crystal	symmetry	case	theory	result
lithium iron oxide (Li2FeO3)	C2/m	under biaxial strain of +1% in the (001) plane	PET-OMat-S (machine-learned potential)	energy relative to the unstrained cell 1.501 meV/atom; mean in-plane stress, positive in tension 2.638 GPa
CuOTeV	P4/nmm	under biaxial strain of +1% in the (001) plane	MACE-MPA-0 (machine-learned potential)	energy relative to the unstrained cell 1.208 meV/atom; mean in-plane stress, positive in tension 1.129 GPa
AgAsClIn	P3m1	under biaxial strain of -2% in the (0001) plane	DFT-r2SCAN	energy relative to the unstrained cell 5.945 meV/atom; mean in-plane stress, positive in tension -1.721 GPa
ordered Cd0.75Zn0.25Se	Cm	under biaxial strain of -2% in the (010) plane	Stillinger-Weber (force field)	energy relative to the unstrained cell 7.456 meV/atom; mean in-plane stress, positive in tension -2.286 GPa
CdGeO7SiSn	P1	uniaxial ε_[010] = +2.4%, ε⊥ = 0	DFT-r2SCAN	energy relative to the unstrained cell 4.776 meV/atom; uniaxial stress, positive in tension 5.526 GPa
tin bismuth niobium oxide (Sn2BiNbO6)	-	nanosheet, +0.8% equibiaxial in-plane strain	PET-MAD-S 1.6 (machine-learned potential)	energy relative to the unstrained cell 1.209 meV/atom; mean in-plane stress, positive in tension 0.891 N/m
Na3LiNb4O12	C2	-0.75% biaxial strain in the (001) plane	PET-MAD-S 1.6 (machine-learned potential)	energy relative to the unstrained cell 1.196 meV/atom; mean in-plane stress, positive in tension -1.909 GPa
ordered W0.75Mo0.25Si2	C2/m	under biaxial strain of -1.5% in the (001) plane	MACE-MPA-0 (machine-learned potential)	energy relative to the unstrained cell 11.66 meV/atom; mean in-plane stress, positive in tension -9.404 GPa
ordered MoS0.5Te1.5	P3m1	+2% (0001) biaxial strain, out-of-plane dimension fixed	rev-vdW-DF2	energy relative to the unstrained cell 9.576 meV/atom; mean in-plane stress, positive in tension 3.177 GPa
Mo2S3Te	P-6m2	+2% biaxial strain in the (0001) plane	DFT (LDA)	energy relative to the unstrained cell 12.21 meV/atom; mean in-plane stress, positive in tension 5.073 GPa
wolframite-type MgO4W	P2/c	under biaxial strain of +0.8% in the (100) plane	DFT-PBEsol	energy relative to the unstrained cell 0.928 meV/atom; mean in-plane stress, positive in tension 1.965 GPa
tetragonal O3W	P4/nmm	under biaxial strain of -0.8% in the (001) plane	DFT-r2SCAN	energy relative to the unstrained cell 2.748 meV/atom; mean in-plane stress, positive in tension -3.682 GPa
ordered AgIn0.5Ga0.5S2	I-4	[001] axis strained uniaxially by -1.6%	DFT-PBE	energy relative to the unstrained cell 0.580 meV/atom; uniaxial stress, positive in tension -0.456 GPa
ordered In0.75Ga0.25N	C2/m	+1.6% (001) biaxial strain, out-of-plane dimension fixed	GFN1-xTB (tight binding)	energy relative to the unstrained cell 5.865 meV/atom; mean in-plane stress, positive in tension 4.198 GPa
ordered In0.5Al0.5GaAsBi	Pm	sheared by +2.4% between the [001] and [010] axes	DFT-PBEsol	energy relative to the unstrained cell 1.204 meV/atom; shear stress 0.569 GPa
lead selenide (PbSe)	Cmcm	[100] axis strained uniaxially by +2.4%	DFT (LDA)	energy relative to the unstrained cell 2.556 meV/atom; uniaxial stress, positive in tension 1.335 GPa